Computed values

DFT-LDA run on monoclinic Sc2Te3 (No. 11), (010)-oriented surface, 6.1 Å film finished: E_vac − E_VBM = 5.41 eV
vdW-DF3-opt1 run on A15 Nb3Al (No. 223), palladium incorporated on the aluminum sublattice (PdAl), 1 in 16 finished: DOS within ~0.4 eV of E_F = 1.202 states/eV per atom